DFT results

With r2SCAN meta-GGA, we obtain for the Si atom adsorbed on the Si termination of MnP-type IrSi(011) (ideal cut, lowest-energy termination) (remark: this method missed its lab check on pure metals' adatoms; the perfect crystal would probably distort at 0 K; the crystal distorts easily, so it may depend on the cell; may not be converged with the cell's size) an activation energy of diffusion, formation plus migration (along [100], stoichiometric crystal at 300 °C) of 2.30 eV and an activation energy of diffusion, formation plus migration (across [100], stoichiometric crystal at 300 °C) of 1.34 eV.